Computed values

La4CuTi2O11 (Amm2) | HSE06 hybrid DFT | magnetic moment per atom: 0.00 Bohr magnetons per atom
YZrIrO6 (P321) | r2SCAN meta-GGA | magnetic moment per atom: 0.00 Bohr magnetons per atom
WSi3 (P4_2/mnm) | r2SCAN meta-GGA | magnetic moment per atom: 0.00 Bohr magnetons per atom
Sr2MoOS3 (P1) | r2SCAN meta-GGA | magnetic moment per atom: 0.01 Bohr magnetons per atom